According to rMS-RPBEl, Zn2PtO4 (Cmmm) has a theoretical minimum direct band gap of 1.291 eV.

According to DFT-HSE06, orthorhombic CdInScSe3 (#63) (remark: doubtful: this method may have relaxed the cell to another structure than the given one) has a theoretical electronic band gap of 1.9 eV.

According to DFT-HSE06, hexagonal BiAgSr (#187) has a theoretical electronic band gap of 0.0 eV.

According to MS-PBEl, MgSc2In (Fm-3m) has a cell volume per atom of 23 Å³ per atom.